Simulation summary

At the PET-OMat-S (machine-learned potential) level, tetragonal Fe₄Co₃Ni (P4/mmm) shows a Hill-averaged shear modulus GH of 48.69 GPa, a Young's modulus (Voigt–Reuss–Hill average) of 133.0 GPa, a C11 of 181.7 GPa, a C12 of 163.6 GPa, a C13 of 154.3 GPa and a C33 of 180.1 GPa.
At the PET-OMat-S (machine-learned potential) level, rhombohedral MgCdWGeO₆ (R3) shows a Hill-averaged shear modulus GH of 43.08 GPa, a Young's modulus (Voigt–Reuss–Hill average) of 113.5 GPa, a C11 of 181.5 GPa, a C12 of 91.29 GPa, a C13 of 69.96 GPa and a C33 of 126.8 GPa.
According to EAM (force field), tetragonal TiMoCo₆ (P4/mmm) has a Hill-averaged shear modulus GH of 47.17 GPa, a Young's modulus (Voigt–Reuss–Hill average) of 128.3 GPa, a C11 of 260.7 GPa, a C12 of 60.84 GPa, a C13 of 140.7 GPa and a C33 of 167.5 GPa.
At the MACE-MPA-0 (machine-learned potential) level, monoclinic TiWGe₂Si₂ (C2) shows a Hill-averaged shear modulus GH of 116.3 GPa, a Young's modulus (Voigt–Reuss–Hill average) of 285.6 GPa, a ν (Hill average) of 0.228, a speed of sound (longitudinal, polycrystalline) of 6.337 km/s, a polycrystalline shear wave velocity of 3.763 km/s and a θD^el of 507.7 K.
At the GFN1-xTB (tight binding) level, Ga3InAs3Sb (Cm) shows a Hill-averaged shear modulus GH of 23.51 GPa, a Young's modulus (Voigt–Reuss–Hill average) of 62.32 GPa, a ν (Hill average) of 0.325, a Vickers hardness (empirical model) of 3.550 GPa, a speed of sound (longitudinal, polycrystalline) of 4.071 km/s and a polycrystalline shear wave velocity of 2.072 km/s.
At the SevenNet-0 (machine-learned potential) level, monoclinic AlScSi₂O₇ (C2) shows a Hill-averaged shear modulus GH of 75.03 GPa and a Young's modulus (Voigt–Reuss–Hill average) of 195.1 GPa.
At the SevenNet-0 (machine-learned potential) level, monoclinic Na₂FeVO₄ (C2/m) shows a Hill-averaged shear modulus GH of 35.48 GPa and a Young's modulus (Voigt–Reuss–Hill average) of 95.36 GPa.
At the PET-OMat-S (machine-learned potential) level, monoclinic Ga₃PAsSb (Cm) shows a Hill-averaged shear modulus GH of 35.35 GPa and a Young's modulus (Voigt–Reuss–Hill average) of 87.68 GPa.